Simulation summary

monoclinic Mg2YPO6 (space group No. 9)
functional: DFT (PBE)
average P-site bond length (6 nearest neighbors): 1.870 Å